First-principles data

We ran HISS on Ca2NiN2 (#12) (remark: doubtful) and found that its calculated band gap is 0.88 eV.